First-principles data

Al2InTi3 [P4/mmm, no. 123]
functional: DFT-r2SCAN
ε″ (interband, 3 eV): 13
ε″ (interband, 5 eV): 12

Cs2LiPdF6 [C2/m]
functional: DFT-r2SCAN
m(Pd): 0.59 μB